Relaxed structures from a DFT study of interstitial O near the interface of amorphous HfO2 on amorphous InGaZnO4

They can include metastable forms and reference structures, such as a clean host or a free molecule. Learned potentials proposed many of the starting structures, and made any amorphous part.

A periodic cell (Ga20Hf40In20O161Zn20), relaxed in r2SCAN:
261
Lattice="11 0 0 0 11 0 0 0 26.3517" pbc="T T T"
O 7.897 1.06 0.054
O 6.067 8.435 0.115
In 1.728 9.338 0.246
O 5.186 0.115 0.495
O 4.377 5.752 0.474
Ga 0.878 4.364 0.713
O 3.442 8.3 0.71
In 9.542 2.202 0.876
O 10.409 5.642 0.932
Zn 5.25 2.058 0.992
O 0.201 8.004 1.121
Zn 6.98 7.501 1.587
O 7.647 9.803 1.551
O 7.194 5.439 1.671
In 4.851 9.591 1.846
In 1.893 1.066 1.923
In 9.707 9.584 1.866
O 0.746 10.325 1.861
O 0.747 2.857 1.975
O 1.85 5.377 2
Zn 7.282 0.627 2.068
O 3.671 2.175 2.204
In 3.631 6.631 2.248
Ga 8.995 5.538 2.255
O 8.783 7.477 2.324
O 6.632 2.448 2.357
Ga 0.635 6.778 2.457
O 9.231 3.691 2.643
O 9.262 0.902 2.655
O 5.374 7.766 2.798
Zn 2.958 3.799 2.892
Zn 6.186 4.238 2.862
O 3.205 10.463 2.857
O 1.962 7.839 3.138
O 5.857 10.885 3.405
O 4.52 4.892 3.476
Ga 1.608 9.632 3.584
Zn 4.24 0.963 3.72
O 10.463 5.953 3.664
Zn 8.152 2.475 3.841
In 0.108 3.864 3.788
O 10.335 9.317 3.936
O 1.227 0.643 4.108
O 7.669 5.994 4.532
In 9.129 7.622 4.527
In 10.193 0.404 4.598
O 2 4.003 4.586
In 5.797 7.191 4.765
Ga 6.843 10.389 4.846
O 3.674 6.822 4.942
O 7.295 8.661 5.006
O 6.789 3.261 5.05
O 8.174 0.679 5.241
O 10.193 2.658 5.195
O 3.743 1.75 5.403
O 2.061 9.442 5.444
In 3.655 4.803 5.556
Ga 7.269 4.813 5.887
In 2.025 0.637 6.095
Zn 5.437 2.167 6.069
Ga 2.994 8.011 6.12
O 5.97 0.088 6.333
O 5.641 5.602 6.322
O 9.913 7.533 6.487
O 10.962 10.755 6.502
O 4.754 8.462 6.717
Zn 0.39 8.81 6.77
Ga 10.627 3.067 6.942
Ga 7.734 0.978 7.089
O 0.073 4.778 7.43
O 8.338 4.895 7.394
O 1.823 7.437 7.402
Ga 4.875 10.136 7.471
O 0.995 1.938 7.606
O 3.279 4.497 7.581
Ga 9.758 6.106 7.588
O 6.457 2.242 7.715
Zn 5.547 6.954 7.735
O 3.141 10.725 7.709
O 9.189 2.17 7.765
Zn 1.742 5.615 8.09
O 8.45 10.597 8.081
In 10.396 0.396 8.439
O 7.194 7.251 8.689
O 0.587 9.531 8.839
In 7.792 3.464 8.921
O 5.738 10.393 9.052
Zn 2.006 2.277 9.17
Ga 2.371 9.988 9.248
Ga 4.19 4.521 9.266
O 4.506 6.43 9.268
O 10.255 6.673 9.332
In 7.556 9.174 9.254
Zn 5.495 1.381 9.437
O 3.923 2.663 9.551
O 6.088 4.459 10.016
O 3.627 8.889 10
O 2.395 5.379 10.114
Ga 10.892 8.331 10.076
O 2.137 0.457 10.279
O 7.17 1.95 10.275
O 10.091 0.918 10.408
Ga 3.146 7.124 10.547
O 9.027 3.957 10.572
In 6.323 6.574 10.559
O 9.263 9.021 10.603
Ga 9.631 5.681 10.775
O 1.33 2.746 10.954
O 1.382 7.876 11.08
O 6.481 8.748 11.088
Ga 4.917 9.825 11.091
In 8.305 0.631 11.348
O 5.053 0.655 11.307
Zn 0.638 0.556 11.557
In 3.378 1.819 11.562
Ga 1.696 4.4 11.645
O 8.177 6.409 11.621
Zn 6.74 3.316 11.701
O 10.991 5.2 11.912
O 4.535 6.721 11.889
O 3.48 3.891 12.158
In 9.854 3.209 12.428
In 8.559 8.415 12.543
O 0.251 9.901 12.557
O 4.229 9.388 12.769
O 7.907 2.143 12.88
Ga 4.456 5.199 12.895
Ga 1.034 8.278 12.965
O 8.06 10.476 13.008
O 6.186 4.511 13.146
O 10.725 1.507 13.172
O 2.6 0.951 13.281
O 1.998 6.634 13.442
O 10.368 7.444 13.38
Zn 5.499 8.21 13.477
O 1.141 3.869 13.591
Zn 7.772 5.761 13.723
O 7.202 7.589 13.844
Zn 10.217 10.662 13.935
O 9.384 4.556 13.993
Hf 0.205 5.682 14.139
Zn 3.256 10.271 14.128
Hf 1.38 2.048 14.41
Hf 7.393 0.947 14.602
O 4.249 5.47 14.727
O 1.836 8.806 14.72
O 5.623 2.233 15.044
Hf 2.972 7.088 15.265
O 4.696 8.169 15.317
Hf 5.686 4.21 15.394
O 8.92 10.837 15.376
O 0.634 0.274 15.48
O 8.395 2.321 15.712
O 7.369 5.158 15.682
O 6.046 10.796 15.678
O 2.829 2.506 15.797
O 1.615 5.631 15.841
O 0.059 2.749 15.923
O 10.173 5.967 15.935
O 3.301 10.673 16.034
Hf 9.193 4.207 16.225
Hf 4.503 1.203 16.479
Hf 9.965 1.1 16.56
Hf 1.321 9.715 16.693
Hf 5.845 9.003 16.753
O 7.52 8.009 16.919
O 2.377 7.806 17.13
O 10.78 8.23 17.088
O 5.388 4.293 17.323
Hf 1.693 3.179 17.407
Hf 0.551 6.423 17.442
O 10.932 4.303 17.703
O 10.5 10.559 17.779
O 5.096 7.387 17.912
O 5.826 1.476 17.967
O 8.337 4.595 17.991
Hf 6.785 6.09 18.138
Hf 9.035 8.74 18.13
O 3.449 2.251 18.225
O 9.353 1.961 18.28
O 2.27 10.202 18.344
O 2.179 5.021 18.469
O 5.107 9.922 18.468
O 7.963 10.394 18.492
O 1.018 1.808 18.578
Hf 3.585 8.475 19.002
Hf 5.175 3.196 19.099
O 8.163 7.17 19.203
O 10.613 6.12 19.335
Hf 9.808 3.748 19.36
O 3.185 4.872 19.547
Hf 9.754 0.375 19.624
Hf 6.352 0.279 19.695
Hf 2.599 0.782 19.672
O 5.967 5.28 19.703
O 1.722 7.715 19.683
O 10.034 9.018 19.934
O 6.898 2.434 20.002
O 4.567 1.24 20.321
Hf 1.425 5.754 20.436
O 0.617 0.159 20.636
O 3.027 9.903 20.605
O 9.822 2.12 20.722
O 0.457 4.015 20.702
O 8.657 4.719 20.669
O 4.322 7.635 20.68
O 8.154 0.155 20.855
Hf 9.261 6.662 20.959
Hf 0.841 9.102 21.028
O 4.846 3.711 21.068
O 2.355 2.102 21.299
O 6.003 9.972 21.436
Hf 7.167 3.608 21.624
Hf 4.659 5.785 21.641
O 0.197 7.026 21.748
Hf 0.456 2.2 21.842
O 7.914 7.88 21.831
O 2.565 5.956 22.067
O 6.511 5.373 22.334
Hf 4.209 9.235 22.261
Hf 4.132 2.279 22.391
Hf 7.912 9.818 22.356
O 2.103 8.704 22.605
O 10.103 9.571 22.553
O 4.03 0.216 22.863
O 6.138 2.315 22.903
O 9.014 5.844 22.933
O 8.538 3.094 23.12
O 5.062 7.429 23.122
O 4.095 4.297 23.261
O 0.683 0.807 23.449
O 0.352 3.363 23.493
Hf 1.528 7.003 23.506
Hf 7.275 6.811 23.606
O 8.561 0.216 23.951
O 7.286 8.835 24.106
O 3.268 2.1 24.338
Hf 9.68 4.41 24.262
Hf 10.416 10.437 24.349
Hf 7.359 1.988 24.528
O 6.134 0.305 24.594
O 0.092 6.022 24.62
O 3.942 9.279 24.553
O 2.937 6.373 24.755
Hf 4.134 0.236 24.914
O 5.895 5.882 24.909
O 0.623 8.64 24.885
Hf 1.205 2.079 25.013
Hf 4.017 4.375 25.219
O 8.451 6.384 25.346
Hf 4.571 7.436 25.361
O 8.287 3.578 25.588
O 5.592 3.105 25.739
Hf 7.284 10.048 25.811
O 10.792 0.84 25.899
O 10.755 3.393 25.905
Hf 10.149 7.279 25.873
O 9.312 9.287 25.886
O 2.273 3.696 26.023
O 2.378 0.397 26.143
Zn 6.914 4.84 26.205

A periodic cell (Ga20Hf40In20O161Zn20, charge +2), relaxed in r2SCAN:
261
Lattice="11 0 0 0 11 0 0 0 26.3517" pbc="T T T"
O 7.871 1.013 0.053
O 6.077 8.35 0.075
In 1.718 9.271 0.288
O 4.349 5.682 0.413
O 5.159 0.063 0.497
Ga 0.856 4.327 0.734
O 3.448 8.232 0.704
In 9.502 2.162 0.92
O 10.341 5.558 0.882
Zn 5.231 2.027 1.025
O 0.222 7.919 1.131
O 7.596 9.76 1.534
Zn 6.98 7.484 1.609
O 7.166 5.407 1.693
In 1.86 1.025 1.949
In 4.844 9.553 1.875
In 9.679 9.563 1.883
O 0.729 10.272 1.863
O 0.744 2.834 1.993
O 1.834 5.357 1.99
Zn 7.263 0.582 2.087
O 3.647 2.134 2.2
O 6.642 2.413 2.341
Ga 8.979 5.494 2.252
In 3.64 6.564 2.252
O 8.796 7.449 2.278
Ga 0.658 6.758 2.508
O 9.26 0.815 2.636
O 9.213 3.642 2.661
O 5.367 7.726 2.787
O 3.189 10.427 2.848
Zn 2.939 3.743 2.922
Zn 6.2 4.191 2.947
O 1.988 7.82 3.147
O 5.836 10.857 3.411
O 4.494 4.862 3.459
O 10.445 5.919 3.646
Ga 1.599 9.602 3.605
Zn 4.214 0.924 3.731
In 0.095 3.837 3.807
Zn 8.144 2.441 3.884
O 10.335 9.283 3.937
O 1.216 0.617 4.103
O 7.663 5.994 4.518
In 9.125 7.601 4.527
In 10.185 0.374 4.609
O 1.984 4.006 4.597
In 5.792 7.205 4.778
O 3.677 6.821 4.942
Ga 6.832 10.39 4.861
O 6.742 3.296 5.003
O 7.3 8.665 4.977
O 8.157 0.702 5.224
O 10.184 2.63 5.204
O 3.724 1.741 5.392
O 2.06 9.433 5.454
In 3.644 4.81 5.563
Ga 7.261 4.82 5.885
In 2.016 0.629 6.106
Zn 5.408 2.174 6.073
Ga 2.999 8.005 6.132
O 5.966 0.098 6.339
O 5.638 5.611 6.32
O 9.922 7.526 6.475
O 10.959 10.746 6.498
O 4.763 8.471 6.707
Zn 0.396 8.802 6.781
Ga 10.628 3.059 6.951
Ga 7.723 0.992 7.093
O 0.072 4.772 7.429
O 8.337 4.902 7.38
O 1.828 7.429 7.409
Ga 4.873 10.141 7.481
O 0.994 1.931 7.618
O 3.279 4.489 7.583
Ga 9.764 6.105 7.581
O 6.451 2.273 7.69
Zn 5.552 6.965 7.734
O 3.142 10.732 7.714
O 9.181 2.175 7.765
Zn 1.739 5.607 8.095
O 8.449 10.601 8.061
In 10.394 0.396 8.435
O 7.194 7.271 8.689
O 0.6 9.546 8.834
In 7.793 3.481 8.909
O 5.741 10.413 9.056
Zn 2.007 2.282 9.185
Ga 4.194 4.534 9.262
O 4.499 6.443 9.257
O 10.251 6.685 9.324
In 7.558 9.195 9.254
Ga 2.377 10.012 9.265
Zn 5.482 1.395 9.443
O 3.922 2.683 9.575
O 6.089 4.481 10.016
O 3.637 8.912 10.012
O 2.393 5.393 10.117
Ga 10.897 8.341 10.061
O 7.17 1.96 10.246
O 2.158 0.481 10.298
O 10.108 0.937 10.397
In 6.317 6.601 10.55
Ga 3.144 7.144 10.53
O 9.006 3.981 10.583
O 9.276 9.048 10.597
Ga 9.618 5.704 10.765
O 1.319 2.764 10.971
O 1.384 7.896 11.07
O 6.493 8.771 11.1
Ga 4.923 9.846 11.104
O 5.059 0.673 11.322
In 8.321 0.663 11.322
Zn 0.647 0.611 11.561
In 3.391 1.847 11.591
Ga 1.685 4.423 11.639
O 8.172 6.44 11.621
Zn 6.766 3.347 11.668
O 10.977 5.236 11.916
O 4.535 6.758 11.876
O 3.456 3.92 12.198
In 9.865 3.246 12.437
In 8.557 8.448 12.525
O 0.308 9.954 12.578
O 7.931 2.184 12.848
O 4.243 9.416 12.797
Ga 4.445 5.247 12.875
Ga 1.06 8.322 12.95
O 8.065 10.509 12.989
O 6.195 4.547 13.127
O 10.719 1.534 13.188
O 2.606 1.019 13.328
O 10.379 7.503 13.37
O 2.009 6.695 13.45
Zn 5.531 8.27 13.504
O 1.09 3.913 13.606
Zn 7.765 5.806 13.675
O 7.222 7.622 13.863
Zn 10.233 10.685 13.931
O 9.329 4.612 14.005
Hf 0.204 5.749 14.122
Zn 3.272 10.339 14.13
Hf 1.356 2.101 14.444
Hf 7.391 0.953 14.536
O 4.275 5.502 14.723
O 5.609 2.183 14.817
O 1.883 8.856 14.754
Hf 5.685 4.16 15.271
Hf 3.012 7.135 15.27
O 4.736 8.226 15.368
O 8.925 10.849 15.368
O 0.632 0.312 15.521
O 8.332 2.349 15.702
O 6.075 10.828 15.685
O 2.773 2.584 15.837
O 7.254 5.256 15.821
O 1.639 5.684 15.811
O 10.977 2.772 15.911
O 10.172 6.01 15.925
O 3.341 10.774 16.049
Hf 9.235 4.206 16.174
Hf 4.523 1.331 16.406
Hf 9.929 1.12 16.548
Hf 1.373 9.761 16.681
O 7.612 8.11 16.841
Hf 5.867 9.083 16.778
O 5.114 3.645 17.055
O 10.877 8.279 17.101
O 2.483 7.849 17.168
Hf 0.607 6.4 17.423
Hf 1.77 3.337 17.491
O 10.908 4.327 17.628
Hf 7.061 6.287 17.793
O 10.498 10.623 17.822
O 5.292 7.311 17.895
O 5.848 1.256 17.999
O 8.38 4.602 17.951
Hf 9.149 8.836 18.102
O 3.42 2.119 18.25
O 9.319 1.967 18.3
O 2.278 10.249 18.371
O 2.095 5.145 18.53
O 5.14 9.806 18.595
O 7.962 10.412 18.551
O 0.986 2.044 18.747
Hf 5.282 2.91 18.97
Hf 3.538 8.51 19.049
O 8.255 7.217 19.109
Hf 9.873 3.736 19.291
O 6.102 4.961 19.269
O 10.615 6.131 19.317
Hf 9.714 0.426 19.665
Hf 2.533 0.84 19.688
O 4.795 5.411 19.714
O 1.678 7.787 19.737
Hf 6.369 0.134 19.799
O 10.027 9.073 19.942
O 6.873 2.397 20.152
O 4.573 1.342 20.404
O 4.159 4.244 20.353
Hf 1.385 5.773 20.358
O 8.639 4.73 20.508
O 3.01 9.957 20.642
O 0.575 0.219 20.655
O 0.417 4.057 20.749
O 9.719 2.191 20.791
O 4.226 7.664 20.768
O 8.152 0.113 20.932
Hf 9.261 6.619 20.9
Hf 0.792 9.143 21.072
O 2.354 2.147 21.364
O 5.991 9.924 21.491
Hf 7.522 3.515 21.714
O 0.121 7.036 21.758
O 7.923 7.786 21.829
Hf 0.426 2.255 21.876
Hf 4.533 5.891 21.933
O 2.458 5.922 22.037
O 6.436 5.218 22.115
Hf 4.152 9.238 22.294
Hf 4.135 2.163 22.426
Hf 7.956 9.732 22.409
O 2.076 8.686 22.629
O 10.107 9.539 22.571
O 3.999 0.202 22.903
O 6.144 2.405 22.86
O 8.904 5.572 22.851
O 4.079 4.187 23.133
O 5.099 7.429 23.164
O 8.659 2.885 23.271
O 0.644 0.799 23.457
O 0.378 3.37 23.541
Hf 1.448 6.983 23.502
Hf 7.271 6.688 23.561
O 8.523 0.076 24.018
O 7.327 8.701 24.112
O 3.289 2.075 24.367
Hf 9.662 4.377 24.379
Hf 10.413 10.403 24.398
O 6.105 0.263 24.578
Hf 7.291 1.958 24.599
O 0.042 6.001 24.619
O 2.961 6.304 24.628
O 3.929 9.233 24.559
O 5.856 5.757 24.821
O 0.601 8.59 24.909
Hf 4.109 0.18 24.987
Hf 1.179 2.034 25.032
Hf 3.977 4.297 25.163
O 8.453 6.294 25.261
Hf 4.562 7.375 25.393
O 8.221 3.557 25.648
O 5.55 3.035 25.724
Hf 7.284 9.986 25.795
O 10.773 0.787 25.917
O 10.728 3.313 25.939
Hf 10.113 7.24 25.916
O 9.306 9.234 25.931
O 2.239 3.687 26.001
O 2.351 0.351 26.152
Zn 6.83 4.808 26.248

A periodic cell (Ga20Hf40In20O161Zn20, charge +2), relaxed in r2SCAN:
261
Lattice="11 0 0 0 11 0 0 0 26.3517" pbc="T T T"
O 7.9 1.068 0.003
O 6.132 8.392 0.03
In 1.733 9.349 0.263
O 4.295 5.755 0.407
O 5.202 0.095 0.49
Ga 0.877 4.381 0.726
O 3.458 8.301 0.725
In 9.507 2.217 0.897
O 10.395 5.645 0.925
Zn 5.266 2.074 1.007
O 0.231 8.005 1.12
O 7.614 9.813 1.53
Zn 7.004 7.527 1.587
O 7.188 5.446 1.67
In 4.855 9.611 1.893
In 9.699 9.621 1.876
O 0.749 10.332 1.861
In 1.883 1.075 1.974
O 0.782 2.886 1.99
O 1.853 5.401 1.992
Zn 7.288 0.629 2.086
O 3.687 2.168 2.2
O 6.69 2.463 2.305
Ga 8.992 5.543 2.26
In 3.635 6.622 2.285
O 8.809 7.497 2.289
Ga 0.642 6.791 2.472
O 9.277 0.867 2.631
O 9.239 3.688 2.647
O 5.39 7.77 2.769
Zn 2.955 3.789 2.889
Zn 6.22 4.227 2.918
O 3.201 10.467 2.871
O 1.968 7.852 3.144
O 4.519 4.892 3.44
O 5.855 10.91 3.408
Ga 1.593 9.634 3.601
Zn 4.226 0.969 3.745
O 10.457 5.961 3.657
In 0.114 3.879 3.808
Zn 8.176 2.482 3.88
O 10.351 9.324 3.932
O 1.225 0.652 4.118
O 7.679 6.012 4.511
In 9.145 7.632 4.528
In 10.195 0.406 4.617
O 2.009 4.026 4.579
In 5.812 7.224 4.763
O 3.691 6.84 4.902
Ga 6.847 10.413 4.851
O 6.755 3.304 4.999
O 7.314 8.688 4.967
O 8.17 0.717 5.228
O 10.18 2.664 5.194
O 3.729 1.76 5.413
In 3.667 4.822 5.545
O 2.064 9.451 5.45
Ga 7.271 4.833 5.875
In 2.023 0.637 6.12
Zn 5.421 2.189 6.077
Ga 3.003 8.014 6.102
O 5.971 0.106 6.329
O 5.645 5.627 6.299
O 9.918 7.539 6.488
O 10.962 10.757 6.507
O 4.768 8.472 6.687
Zn 0.403 8.809 6.783
Ga 10.617 3.065 6.951
Ga 7.728 0.991 7.097
O 0.075 4.778 7.409
O 8.336 4.895 7.379
O 1.838 7.423 7.38
Ga 4.88 10.14 7.465
O 0.986 1.938 7.619
O 3.296 4.483 7.564
Ga 9.76 6.103 7.579
O 6.454 2.267 7.697
Zn 5.542 6.963 7.729
O 3.147 10.719 7.724
O 9.182 2.174 7.775
Zn 1.752 5.599 8.063
O 8.452 10.6 8.066
In 10.393 0.395 8.452
O 7.184 7.252 8.688
O 0.604 9.532 8.832
In 7.773 3.475 8.917
O 5.746 10.399 9.041
Zn 1.993 2.27 9.189
O 4.486 6.435 9.241
In 7.551 9.178 9.237
Ga 4.186 4.52 9.258
O 10.246 6.657 9.328
Ga 2.388 9.989 9.273
Zn 5.466 1.361 9.449
O 3.912 2.66 9.569
O 6.073 4.469 10.028
Ga 10.89 8.318 10.044
O 2.394 5.357 10.1
O 3.63 8.898 10.066
O 2.125 0.458 10.296
O 7.135 1.959 10.265
O 10.07 0.922 10.423
Ga 3.14 7.109 10.538
O 9.003 3.954 10.578
In 6.3 6.591 10.556
O 9.27 9.02 10.579
Ga 9.62 5.676 10.775
O 1.306 2.736 10.977
O 1.37 7.863 11.059
O 6.508 8.753 11.092
Ga 4.929 9.79 11.166
O 5.034 0.626 11.336
In 8.264 0.635 11.327
Zn 0.618 0.555 11.568
In 3.369 1.817 11.578
Ga 1.696 4.397 11.628
O 8.161 6.397 11.623
Zn 6.728 3.335 11.695
O 10.985 5.181 11.913
O 4.521 6.702 11.856
O 3.457 3.884 12.198
In 9.843 3.196 12.412
In 8.55 8.408 12.499
O 0.254 9.903 12.578
O 7.87 2.137 12.877
Ga 4.439 5.218 12.893
Ga 1.023 8.261 12.936
O 4.308 9.37 12.879
O 8.032 10.472 12.989
O 10.682 1.5 13.209
O 6.174 4.505 13.187
O 2.55 0.959 13.293
O 2.02 6.639 13.413
O 10.366 7.429 13.365
O 1.107 3.856 13.622
Zn 7.765 5.765 13.698
Zn 5.602 8.337 13.727
O 7.272 7.599 13.885
Zn 10.159 10.642 13.916
O 9.349 4.551 13.991
Hf 0.229 5.686 14.114
Zn 3.18 10.278 14.088
Hf 1.331 2.046 14.433
Hf 7.337 0.915 14.56
O 4.258 5.476 14.739
O 1.835 8.803 14.705
O 5.574 2.185 15.037
Hf 3.019 7.136 15.251
Hf 5.656 4.167 15.366
O 8.85 10.813 15.36
O 0.563 0.278 15.531
O 4.771 8.151 15.516
O 8.331 2.303 15.699
O 6 10.729 15.673
O 2.811 2.472 15.812
O 7.328 5.157 15.755
O 1.655 5.697 15.792
O 10.203 5.898 15.934
O 10.995 2.757 15.976
O 3.199 10.658 16.015
Hf 9.192 4.173 16.156
Hf 4.475 1.088 16.444
Hf 9.877 1.087 16.535
Hf 1.321 9.702 16.677
O 7.584 7.749 16.87
Hf 5.993 9.032 16.956
O 2.404 7.856 17.134
O 10.775 8.232 17.058
O 5.397 4.266 17.335
Hf 0.598 6.422 17.383
Hf 1.734 3.064 17.477
O 0.139 4.327 17.808
O 10.286 10.536 17.793
O 5.924 1.39 17.922
Hf 6.909 6.091 17.919
O 8.428 4.572 17.978
O 5.26 7.378 18.105
Hf 9.042 8.663 18.142
O 3.487 2.011 18.185
O 9.348 1.948 18.304
O 7.509 9.996 18.262
O 2.146 10.186 18.395
O 2.44 5.758 18.517
O 4.899 9.976 18.476
O 0.973 1.732 18.663
Hf 5.29 2.989 18.973
O 2.561 4.36 18.967
Hf 3.558 8.435 19.055
O 8.15 7.086 19.207
Hf 9.888 3.727 19.332
O 10.637 6.2 19.32
Hf 9.97 0.413 19.64
Hf 6.382 0.179 19.679
Hf 2.629 0.727 19.694
O 6.21 4.817 19.8
O 1.705 7.834 19.789
O 10.039 9.037 19.918
O 6.876 2.336 20.11
Hf 1.414 5.78 20.342
O 4.594 1.367 20.38
O 4.864 4.608 20.397
O 8.241 0.008 20.61
O 8.733 4.718 20.622
O 3.12 9.928 20.628
O 0.706 0.175 20.722
O 9.859 2.127 20.76
O 0.416 4.072 20.768
O 4.287 7.607 20.799
Hf 9.28 6.658 20.95
Hf 0.821 9.11 21.097
O 2.394 2.175 21.284
O 6.032 10.027 21.436
Hf 7.309 3.662 21.614
O 0.18 7.064 21.767
O 7.941 7.883 21.819
Hf 0.496 2.288 21.882
O 2.469 5.896 22.009
Hf 4.551 5.98 22.091
O 6.499 5.389 22.304
Hf 4.218 9.282 22.298
Hf 7.992 9.825 22.309
Hf 4.131 2.176 22.41
O 10.132 9.602 22.541
O 2.146 8.692 22.627
O 6.126 2.418 22.819
O 4.008 0.225 22.901
O 9.018 5.82 22.919
O 8.582 3.102 23.127
O 4.104 4.188 23.113
O 5.191 7.584 23.219
O 0.702 0.844 23.471
O 0.381 3.406 23.543
Hf 1.477 7.001 23.487
Hf 7.327 6.833 23.621
O 8.58 0.266 23.881
O 7.429 8.868 24.074
Hf 9.69 4.43 24.309
O 3.294 2.107 24.353
Hf 10.412 10.478 24.369
Hf 7.346 2.008 24.504
O 3.072 6.33 24.498
O 6.128 0.328 24.56
O 3.914 9.297 24.601
O 0.106 6.036 24.662
O 5.872 5.841 24.856
O 0.624 8.642 24.881
Hf 4.133 0.235 24.993
Hf 1.203 2.083 25.053
Hf 4.013 4.347 25.163
O 8.461 6.378 25.337
Hf 4.572 7.439 25.435
O 8.264 3.587 25.577
O 5.571 3.098 25.717
Hf 7.292 10.065 25.793
O 10.787 0.842 25.907
O 10.743 3.386 25.938
Hf 10.149 7.308 25.907
O 9.331 9.328 25.907
O 2.267 3.746 25.989
O 2.378 0.427 26.172
Zn 6.902 4.853 26.21
